crystal & symmetry & experiment & method & remark & ΔE_f [eV/atom] \\
\hline
Nb4Al3 & P6/mmm & - & r2SCAN & - & -0.34 \\
LiAgIn2Se2S2 & C2 & - & MACE-MPA-0+D3(BJ) (machine-learned potential) & - & -0.69 \\
tetragonal AuIn2 & P4/nmm, No. 129 & AuIn2 (Fm-3m): formation enthalpy -18 kcal/mol (298.15 K) & LDA & doubtful: it includes the strain energy of another functional's geometry & -0.04 \\
trigonal SrMgO2 & P3_121, No. 152 & - & HSE06 & - & -2.67 \\
hexagonal MoNb2N3 & P6_3/mmc, No. 194 & - & HSE06 & doubtful: it includes the strain energy of another functional's geometry & -0.84 \\
orthorhombic In2AsSb & Pmn2_1, No. 31 & - & PET-MAD-S 1.6 (machine-learned potential) & - & -0.29 \\
monoclinic La4AsPBr4 & C2/m, No. 12 & - & LDA & doubtful: it includes the strain energy of another functional's geometry & -1.98 \\
trigonal Si3GeSn2 & P3m1, No. 156 & - & LAK & - & 0.16 \\